DFT results

Hf₂InN in R3m, point defect V_Hf⁰ (site 2 of 2), 28-atom supercell; r²SCAN; mean radial displacement of the defect's first coordination shell (positive outward) 0.091 Å; largest displacement of a host atom 0.100 Å
BiIn₂Sb₃Te₉ in Cm, 2D slab, 1-layer; vdW-DF-C09; computed minimum direct energy gap 0.305 eV
Zn₂Cr₃O₈(100) surface in C2/m, t_film = 4.7 Å; HSE06 (remark: doubtful: it includes the strain energy of another functional's geometry); E_surf 0.58 J/m^2
Co2AlSi2 in P-3m1, (10-10) surface, 6.7 Å film; GGA-PBEsol; E_surf 2.54 J/m^2
CaAu6Ge2 in P4/mmm, neutral Ca interstitial, 36-atom cell; N12; electronic density of states near the Fermi level (within about 0.4 eV) 0.314 states/eV per atom
Zn3In2Se6 in R3, Zr substituting for In (site 2 of 2), 1 in 6; LDA (remark: doubtful: it includes the strain energy of another functional's geometry); energy of substitution -0.53 eV
Sc4InAl2N7 in R-3m; vdW-DF3-opt1; computed largest energy gap near the Fermi level 0.732 eV; computed gap between the highest occupied and lowest unoccupied levels 0.732 eV
strontium copper oxychloride (Sr₂CuO₂Cl₂) in I4/mmm, point defect S_Cl, sublattice concentration 1/10; GGA-PBEsol; electronic density of states near the Fermi level (within about 0.4 eV) 0.165 states/eV per atom
zinc selenide (ZnSe) in R3m, (112̄0) surface plane, t_film = 6.0 Å; MACE-MPA-0+D3(BJ) (machine-learned potential); E_surf 0.55 J/m^2 [experiment: ZnSe (F-43m): surface energy = 0.6 J/m² ((110) face, fracture energy, fracture experiments)]
Pd₃Au₄AgSn₈ in P3̄m1, point defect Ag_Au⁰ (next to 2 Pd and 6 Sn), supercell size: 48 atoms, reference: pure elements; GGA-PBEsol; E_form 0.44 eV
YNiCuZn(112̄0) surface in R3m, t_film = 6.2 Å; GGA-PBEsol; work function 4.02 eV
Sr₃Ag₈Sn in Cm, point defect V_Ag⁰ (site 1 of 4), supercell size: 36 atoms, reference: pure elements; PET-MAD-S 1.6 (machine-learned potential); E_form 0.32 eV